Calculated properties

crystal & space group & case & theory & remark & result \\
\hline
Y$_{3}$Sc$_{3}$InN$_{7}$ & R3m, #160 & (0001)-plane biaxial strain: -1.5% & GGA-PBEsol & - & strain perpendicular to the (0001) plane 0.798 % \\
ordered KTa$_{0.5}$Nb$_{0.5}$O$_{3}$ & Fm-3m, #225 & - & vdW-DF-cx & doubtful: it includes the strain energy of another functional's geometry & E$_{f}$ -2.72 eV atom⁻¹ \\
cubic BaFeO3 & Pm-3m & +0.5% biaxial strain in the (001) plane & r²SCAN & - & electronic DOS in a window of about ±0.2 eV centered on the Fermi energy 0.142 states/eV per atom; spin polarization ratio near the Fermi energy 47.17 %; maximum local spin moment 3.404 μ_B \\
BeCdSeS & Pmm2 & - & GGA-PBEsol & - & unit-cell parameter a 3.751 Å; length of lattice vector b 3.830 Å; unit-cell parameter c 5.679 Å; crystallographic density D$_{x}$ 4.731 g/cm3; average distance from each atom to its closest neighbor 2.274 Å \\
ordered Ge$_{0.375}$Si$_{0.625}$ & Cm, #8 & -0.75% strain applied along the [100] axis & PET-OMat-S (machine-learned potential) & - & volume 21.4 Å³ per atom \\
Li6O2ClI & P4/mmm & - & GGA-PBE & - & unit-cell parameter a 4.023 Å; unit-cell parameter c 8.079 Å; crystallographic density D$_{x}$ 2.997 g/cm3; average distance from each atom to its closest neighbor 2.150 Å \\
TiMoN$_{2}$ & P-6m2, #187 & - & PW91 & - & electronic DOS in a window of about ±0.2 eV centered on the Fermi energy 0.582 states/eV per atom; Fermi-surface average of v$_{F}$ 2.665 10⁵ m/s \\
Hf$_{2}$ZrCN$_{2}$ & C2, #5 & (001)-plane biaxial strain: +1.2% & SevenNet-0 (machine-learned potential) & - & E$_{strained}$ − E$_{unstrained}$ 4.009 meV/atom; mean in-plane stress σ$_{∥}$ (positive = tensile) 4.316 GPa \\
HfTaN2 & Amm2 & +3% uniaxial strain along [001] & rev-vdW-DF2 & - & electronic DOS in a window of about ±0.4 eV centered on the Fermi energy 0.319 states/eV per atom \\
YScGaN$_{3}$ & I4mm, #107 & - & GGA-PBEsol & - & calculated smallest direct gap 0.605 eV \\
AuCl & P42/ncm & - & LDA & - & single-crystal elastic constant C33 22.48 GPa; single-crystal elastic constant C44 8.79 GPa; polycrystalline Poisson's ratio ν (Hill average) 0.342 \\
Ge$_{5}$SiP$_{6}$ & - & 2D sheet, strained +4.8% along both in-plane axes & GGA-PBEsol & - & ionisation energy 5.59 eV \\
HfNb$_{3}$O$_{8}$ & Immm, #71 & - & GGA-PBEsol & doubtful: it includes the strain energy of another functional's geometry & E$_{f}$ -2.84 eV atom⁻¹ \\
Zr$_{2}$N & P4$_{2}$/mnm, #136 & +3.6% strain applied along the [001] axis & PET-OMAD-S (machine-learned potential) & - & volume 15.9 Å³ per atom \\
ordered GaSe$_{0.5}$S$_{0.5}$ & R3m, #160 & - & PET-MAD-S 1.6+D3(BJ) (machine-learned potential) & - & volume 22.8 Å³ per atom \\
ordered NbAs$_{0.125}$P$_{0.875}$ & C2, #5 & shear strain of +4.5% between the [100] and [010] directions & MACE-MPA-0 (machine-learned potential) & - & E$_{strained}$ − E$_{unstrained}$ 9.601 meV/atom; shear stress σ$_{s}$ 4.356 GPa \\